Simulation summary

We ran DFT (r2SCAN) on HfTe (space group I41md) and found that its ΔE relative to P-6m2 is 25.45 meV/atom.
When hexagonal zirconium telluride (ZrTe) (space group No. 186) is calculated with r²SCAN+SOC (remark: doubtful: it includes the strain energy of another functional's geometry), the ΔE relative to P-6m2 is 578.5 meV/atom.
We ran AM05 on rhombohedral magnesium zinc oxide (MgZnO$_2$) (space group No. 166) and found that its ΔE relative to P-6m2 is 6.13 meV/atom.
When orthorhombic zirconium selenide (ZrSe) (space group No. 63) is calculated with SevenNet-0 (machine-learned potential), the ΔE relative to P-6m2 is -0.10 meV/atom.